Simulation summary

According to r²SCAN, Mn5 Pd3 Pt2 in P2/m, No. 10 ((010) biaxial strain, ε = +3.6%) has a total magnetic moment per atom of 2.3 Bohr magnetons per atom.
In experiments on Cu1 Ti1 (amorphous), the Young's modulus is 100 GPa. According to EAM (force field), Cu1 Ti1 in R-3m, No. 166 (remark: doubtful: it relaxed to a cell whose proportions differ from the given one's by over 8%) has an arithmetic mean of the Voigt and Reuss shear moduli of 29.02 GPa, an isotropic Young's modulus in the Voigt–Reuss–Hill (VRH) scheme of 78.65 GPa, a C11 of 159.9 GPa, a C12 of 71.05 GPa, a C13 of 51.78 GPa and a C33 of 147.4 GPa.
At the GGA-PBEsol level, Ge2 La1 Ru2 in I4/mmm, No. 139 ((110) biaxial strain, ε = +2%) shows a lowest zone-centre optic mode frequency (negative when imaginary) of 95.51 cm^-1.
At the PBE+D3(BJ) level, a 2D slab of Ga1 In3 Te4 (+1.5% equibiaxial in-plane strain) shows an electron affinity χ of 4.3 eV.
According to r²SCAN, Ca1 Se4 Y2 in Fd-3m, No. 227 has a lowest zone-centre optic mode frequency (negative when imaginary) of 50.08 cm^-1.
According to GGA-PBEsol, Hg1 Mg1 Te3 Zn1 in P3m1, No. 156 has a computed direct gap E_g,dir of 0.288 eV.
At the PBE+D3(BJ) level, Se4 W1 Zr1 in P-6m2, No. 187 (constrained to the WMoSe4 lattice) shows a N(E) within ~0.2 eV of E_F of 0.358 states/eV per atom.
At the GGA-PBE level, MnCo2Ni in Pmm2 shows an a-axis length of 2.516 Å, a b of 3.501 Å, a cell parameter along the c axis of 5.032 Å, a ρ of 8.671 g cm⁻³ and a mean nearest-neighbor separation of 2.463 Å.